Relaxed structures from a DFT study of interstitial O near the interface of HfSiO4 on Si(001)

They can include metastable forms and reference structures, such as a clean host or a free molecule. Learned potentials proposed many of the starting structures, and made any amorphous part.

A periodic cell (H8Hf38O177Si246, charge -2), relaxed in HSE06:
469
Lattice="10.8885 10.8885 0 -10.8885 10.8885 0 -1.2979 0.0441 32.6726" pbc="T T T"
O 1.193 3.928 0.104
O 3.601 6.822 0.105
O 9.333 12.256 0.137
O 1.206 14.83 0.095
O -1.645 12.325 0.171
O 3.666 17.705 0.183
Si 4.808 5.745 0.417
Si -5.303 10.272 0.393
Si 0.258 16.134 0.423
Si 0.248 5.219 0.467
Si 5.628 10.246 0.461
Si 4.862 16.633 0.483
Si -3.49 8.676 0.612
Si 7.431 8.659 0.647
Si 8.185 13.34 0.592
Si -2.785 13.404 0.634
Si 2.258 2.852 0.746
Si 2.546 7.927 0.722
Si -0.549 11.239 0.715
Si 2.565 18.809 0.702
Si 10.417 11.201 0.794
Si 2.279 13.779 0.767
Si -1.548 4.161 1.734
Si -4.412 12.129 1.748
Si 6.523 12.126 1.747
Si -1.551 15.084 1.72
Si -4.416 6.881 1.807
Si 6.443 6.859 1.776
Si -7.052 9.538 1.838
Si 3.832 4.128 1.889
Si 3.843 9.524 1.861
Si -1.727 9.577 1.886
Si 9.174 9.571 1.931
Si 3.85 15.028 1.93
Si 1.106 17.624 2.041
Si 1.043 1.447 2.131
Si 1.102 6.728 2.061
Si 1.037 12.308 2.06
Si -2.984 5.485 3.09
Si -5.696 13.57 3.148
Si 5.217 13.561 3.147
Si -2.999 16.379 3.084
Si -0.339 8.179 3.217
Si -8.407 10.885 3.247
Si 2.47 10.885 3.235
Si -0.327 19.054 3.232
Si -0.313 2.879 3.338
Si 5.126 8.14 3.276
Si -5.766 8.164 3.27
Si -3.049 10.925 3.279
Si 7.847 10.92 3.305
Si -0.316 13.748 3.292
Si 2.504 5.42 3.378
Si 2.499 16.325 3.381
Si -4.325 14.974 4.488
Si 6.569 14.976 4.494
Si -1.689 6.817 4.567
Si -4.395 9.538 4.619
Si 1.075 9.526 4.564
Si 6.491 9.528 4.624
Si -7.072 12.275 4.585
Si -1.672 12.321 4.596
Si 3.82 12.27 4.572
Si 9.22 12.322 4.618
Si -1.697 17.702 4.567
Si 1.084 20.413 4.572
Si 1.086 4.125 4.712
Si 3.82 6.82 4.691
Si 1.081 14.998 4.684
Si 3.821 17.725 4.688
Si -0.279 10.924 5.911
Si 10.616 10.921 5.919
Si -5.67 16.314 5.938
Si 5.217 16.321 5.932
Si 2.45 2.713 5.987
Si -0.31 5.508 5.98
Si -3.025 8.171 5.958
Si 2.419 8.197 5.979
Si 7.866 8.169 5.964
Si -5.739 10.917 5.969
Si 5.141 10.909 5.966
Si 2.451 13.601 5.972
Si -3.016 13.662 5.955
Si 7.874 13.666 5.965
Si -0.314 16.379 5.964
Si 2.424 19.089 5.988
Si -1.649 4.123 7.336
Si -4.358 6.802 7.337
Si 1.055 6.851 7.331
Si -7.101 9.565 7.342
Si -1.638 9.554 7.275
Si 3.781 9.56 7.338
Si 9.251 9.554 7.277
Si -9.813 12.247 7.333
Si 1.077 12.247 7.323
Si -4.37 12.285 7.305
Si 6.513 12.283 7.301
Si -7.063 14.985 7.3
Si -1.651 15.005 7.331
Si 3.825 14.986 7.291
Si -4.359 17.688 7.339
Si 1.052 17.729 7.319
Si 2.444 5.47 8.638
Si -3.004 10.906 8.639
Si 7.883 10.907 8.635
Si 2.444 16.357 8.632
Si -0.285 2.743 8.68
Si -3 5.464 8.719
Si -5.735 8.18 8.683
Si -0.295 8.214 8.675
Si 5.15 8.178 8.681
Si -8.458 10.909 8.716
Si 2.427 10.908 8.712
Si -5.718 13.639 8.674
Si -0.284 13.628 8.675
Si 5.169 13.64 8.667
Si -2.999 16.349 8.717
Si -0.293 19.096 8.667
Si -1.674 1.375 10.016
Si 1.105 4.114 10.013
Si -7.116 6.819 10.031
Si 3.772 6.82 10.035
Si -1.637 6.854 10.044
Si -4.348 9.549 10.024
Si 6.538 9.55 10.019
Si -7.07 12.292 10.031
Si -1.671 12.262 10.017
Si 3.819 12.291 10.025
Si 1.106 15 10.007
Si -1.637 17.743 10.038
Si -4.379 4.096 10.061
Si -9.826 9.532 10.054
Si 1.062 9.537 10.06
Si -4.378 14.985 10.063
Si -3.038 2.703 11.412
Si -5.749 5.476 11.399
Si -0.254 5.484 11.364
Si -8.465 8.17 11.421
Si -3.006 8.191 11.418
Si 2.422 8.169 11.425
Si -11.208 10.902 11.37
Si -5.707 10.926 11.375
Si -0.318 10.906 11.377
Si 5.181 10.926 11.371
Si -3.036 13.591 11.412
Si -8.401 13.673 11.385
Si 2.492 13.674 11.379
Si -5.75 16.364 11.4
Si -0.253 16.375 11.353
Si -3.007 19.083 11.411
Si -9.795 12.275 12.629
Si 1.101 12.281 12.628
Si -1.641 15.01 12.648
Si -1.641 4.114 12.657
Si -7.058 9.561 12.709
Si 3.832 9.56 12.707
Si -4.397 6.831 12.759
Si 1.071 6.8 12.811
Si -1.66 9.564 12.789
Si -4.405 12.247 12.832
Si 6.484 12.246 12.83
Si -7.059 15.015 12.819
Si 3.831 15.014 12.818
Si -4.398 17.725 12.753
Si 1.071 17.69 12.802
Si -1.663 20.453 12.784
Si -0.241 2.755 13.938
Si -0.231 13.664 13.926
Si -3.036 5.397 14.036
Si -8.446 10.939 13.993
Si 2.445 10.938 13.989
Si -3.035 16.296 14.025
Si -5.721 8.249 14.132
Si -0.322 8.173 14.141
Si 5.167 8.248 14.133
Si -0.323 19.06 14.131
Si 2.47 5.475 14.201
Si -3.047 10.867 14.196
Si 7.84 10.867 14.197
Si -5.735 13.641 14.232
Si 5.159 13.641 14.232
Si 2.47 16.37 14.193
Si -1.595 1.443 15.297
Si -1.586 12.347 15.268
Si 1.059 4.035 15.416
Si -1.8 6.827 15.411
Si -9.745 9.555 15.36
Si 1.15 9.56 15.365
Si 1.054 14.95 15.417
Si -1.802 17.722 15.405
Si -7.034 6.88 15.536
Si 3.856 6.881 15.54
Si -7.223 12.286 15.494
Si 3.67 12.283 15.487
Si -4.269 4.065 15.577
Si -4.276 14.971 15.559
Si -4.364 9.493 15.672
Si 6.523 9.494 15.671
Si -0.496 5.311 16.567
Si -11.034 11.055 16.57
Si -0.139 11.079 16.552
Si -0.498 16.228 16.586
Si -5.26 5.879 16.687
Si -5.252 16.779 16.694
Si -2.517 2.957 16.839
Si -8.164 8.542 16.804
Si 2.733 8.544 16.812
Si -5.995 10.797 16.803
Si 4.894 10.797 16.806
Si -2.518 13.867 16.789
Si -3.556 7.544 16.878
Si -8.893 13.316 16.894
Si 2.002 13.332 16.864
Si -3.545 18.445 16.885
O -1.52 4.211 17.224
O -1.519 15.106 17.22
O -9.99 12.125 17.285
O 0.896 12.153 17.288
O -7.05 9.654 17.474
O 3.843 9.655 17.483
H -0.903 10.338 17.584
H -0.89 21.201 17.616
O 0.306 6.204 17.652
O 0.274 17.14 17.673
H -5.643 5.517 18.073
O -5.539 11.701 18.095
O 5.354 11.703 18.097
O -2.665 12.95 18.094
H -5.633 16.406 18.078
O -2.637 2.07 18.163
O 2.057 8.235 18.261
O -8.842 8.251 18.257
O -8.567 13.826 18.383
O 2.343 13.85 18.351
O -3.241 7.534 18.482
O -3.209 18.447 18.484
Hf 0.589 7.178 19.297
Hf 0.572 18.121 19.328
O -7.729 11.535 19.619
O 3.153 11.542 19.609
Si -6.103 11.894 19.597
Si 4.786 11.892 19.596
O -0.969 8.572 19.764
O -0.307 11.341 19.827
Hf -7.696 9.426 19.893
Hf 3.201 9.437 19.939
O -11.196 11.367 19.898
O -0.965 19.492 19.89
O -1.058 5.899 20.013
O -6.725 7.735 19.983
O 4.154 7.744 20.029
Hf -2.041 12.62 19.96
Hf 1.529 13.007 20.007
O -1.065 16.791 20.01
Hf -2.043 1.729 20.058
Hf -9.374 12.985 20.071
O -0.109 3.271 20.194
O 5.085 13.342 20.209
O -5.798 13.35 20.198
O -0.11 14.159 20.15
O 4.337 15.934 20.195
O -6.525 15.958 20.244
O 1.966 6.255 20.274
O -9.617 9.236 20.346
O 1.27 9.212 20.341
O -3.367 11.288 20.303
O 7.493 11.284 20.321
O 1.959 17.177 20.279
Hf -2.641 7.292 20.365
O -2.551 14.536 20.432
Hf -2.629 18.203 20.38
O -2.557 3.675 20.473
Si -0.225 9.848 20.505
O 5.19 10.536 20.458
O -5.669 10.553 20.46
Si -1.163 4.409 20.743
Si 3.528 6.392 20.701
Si -1.169 15.294 20.715
Si 3.538 17.276 20.663
Si -0.212 20.781 20.66
Si -6.623 14.528 20.993
Si 4.258 14.528 20.993
O -8.16 14.099 21.102
O 2.715 14.087 21.082
O -3.285 8.993 21.256
O 7.58 8.992 21.281
Si -4.259 10.366 21.437
Si 6.605 10.36 21.445
O -3.826 6.241 21.656
O -3.819 17.112 21.654
O -9.454 11.881 21.919
O 1.39 11.856 21.89
O -7.682 9.735 21.998
O 3.166 9.79 22.058
O -0.612 9.914 22.064
O -1.546 12.546 22.104
O -1.623 1.723 22.196
O -7.21 6.595 22.235
O -0.549 20.923 22.197
O -0.904 4.76 22.307
O 3.606 6.632 22.273
O -1.595 7.373 22.346
O -0.936 15.625 22.288
O -1.594 18.253 22.358
O -5.958 14.762 22.483
O 4.918 14.794 22.473
O -5.137 9.248 22.598
O 5.709 9.223 22.596
Si -8.214 11.137 22.699
Si 2.671 11.214 22.725
O 6.846 11.448 22.655
O -3.957 11.453 22.651
O -7.043 12.193 22.931
O 3.832 12.274 22.91
Si -2.855 12.551 23.121
Si -1.22 6.056 23.227
Hf -3.54 8.011 23.187
Si 7.959 12.505 23.199
Si -1.226 16.925 23.223
Hf -3.549 18.882 23.199
Hf -4.338 5.042 23.342
Hf -6.756 8.179 23.316
Hf -0.178 11.282 23.325
Hf -4.317 15.914 23.332
Hf 4.141 8.189 23.362
O -3.526 13.992 23.358
O -3.67 3.045 23.462
Hf -11.019 11.477 23.598
O 5.723 6.938 23.886
O -5.14 6.959 23.882
O -2.63 5.894 24.047
O -8.766 7.894 24.002
O 2.073 8.053 24.011
O -8.978 10.712 24.047
O 1.852 10.93 24.107
O -2.634 16.782 24.055
O 0.05 6.235 24.18
Hf -6.332 13.558 24.173
Hf 4.644 13.558 24.2
O 0.048 17.039 24.175
O -1.971 11.878 24.348
O 8.787 11.767 24.406
O -3.017 9.132 24.658
O 7.777 9.057 24.698
Si 1.358 6.862 24.864
Si 1.361 17.643 24.88
O -0.231 10.038 24.968
O 5.63 12.127 25.035
O -5.219 12.208 25.014
O -0.244 20.856 25.022
O 2.502 5.74 25.141
O 0.425 1.813 25.214
O -5.287 4.418 25.163
O -6.89 9.137 25.169
O 3.973 9.206 25.213
O -5.245 15.258 25.153
O 2.436 16.464 25.185
O -7.854 14.076 25.291
O 3.076 13.957 25.354
Hf -9.133 9.38 25.695
Hf 1.758 9.46 25.74
Hf -2.03 10.317 25.814
Hf 8.836 10.186 25.882
Si 2.525 4.462 26.14
O 0.992 7.699 26.197
Si 2.541 15.222 26.21
O 0.995 18.491 26.198
Si -4.988 11.974 26.57
Si 5.955 11.954 26.589
Si -6.373 9.231 26.7
Si 4.525 9.29 26.743
Si -10.432 12.102 26.697
O 1.05 4.47 26.827
O -9.441 10.874 26.923
O 7.463 11.489 26.874
O -3.441 11.591 26.907
O 1.084 15.105 26.934
O -5.778 10.676 27.043
O -1.064 12.067 26.96
O -1.037 0.809 27.137
O -5.284 8.109 27.11
O 5.615 8.164 27.136
O 5.044 10.752 27.136
Hf -5.211 4.431 27.213
O 1.182 10.64 27.229
Hf -5.204 15.293 27.195
O -5.278 13.368 27.3
O 5.72 13.397 27.261
O -1.968 9.174 27.432
O -7.322 15.513 27.406
O -1.969 19.771 27.374
O -7.758 9.097 27.509
O 3.581 15.493 27.459
O 3.143 9.136 27.556
O -3.336 4.903 27.697
O -3.293 15.589 27.724
Si 0.191 11.67 27.838
O -9.843 13.014 28.022
O 1.103 12.903 28.428
Hf 0.53 4.143 28.639
O -1.384 3.331 28.661
Si 5.735 7.61 28.681
Si -5.178 7.694 28.699
Hf -2.498 12.015 28.675
Hf 8.481 11.971 28.725
O -5.775 16.996 28.657
O -5.787 6.187 28.758
O -7.4 11.778 28.808
Hf 0.577 14.997 28.777
Si -2.294 4.692 28.907
Si -2.473 8.917 28.938
O -1.348 14.099 28.887
Si -2.504 19.703 28.879
O -0.973 5.698 29.038
Si -2.27 15.493 28.971
O -0.949 16.495 29.022
O -3.59 7.741 29.081
O 3.497 11.736 29.111
O -3.584 18.486 29.09
O -0.616 11.197 29.194
Si -8.714 12.563 29.208
O 7.717 10.203 29.29
O -3.065 10.311 29.487
O 1.567 5.716 29.624
O 4.823 8.508 29.646
O -6.078 8.667 29.59
Hf -7.678 9.884 29.594
Si 2.269 12.585 29.616
O -5.683 14.669 29.56
O 5.238 14.701 29.552
O 1.6 16.61 29.634
Hf 3.601 4.978 29.665
Hf 3.315 9.775 29.691
O -8.62 14.155 29.689
Hf 3.658 15.929 29.74
O -1.137 8.526 29.847
O -9.395 8.817 29.813
O -3.732 12.975 29.794
O 7.165 12.974 29.754
O -0.932 0.657 29.854
O 1.57 8.791 29.928
O 2.365 14.196 29.922
O -1.178 19.435 29.855
O -3.174 4.571 30.272
O -9.291 11.482 30.28
O -3.2 15.451 30.309
Hf 0.161 17.97 30.343
Si -4.324 3.397 30.397
Hf 0.129 7.006 30.38
Si -4.367 14.296 30.425
O 1.532 11.561 30.643
Hf 0.153 10.096 30.75
Hf -10.81 10.181 30.703
O -7.119 10.34 31.538
O 3.888 5.321 31.573
O 3.828 10.264 31.596
O 3.969 16.23 31.639
O -0.955 6.085 31.738
O -0.943 16.975 31.689
H -4.33 8.295 31.936
H 6.581 8.318 31.956
O -4.768 14.097 31.972
O 6.194 14.068 31.954
O 0.491 19.218 31.991
O 0.397 8.418 32.066
O -1.054 10.778 32.089
H -9.284 13.048 32.305
O -11.653 10.589 32.417
H 1.681 13.112 32.355
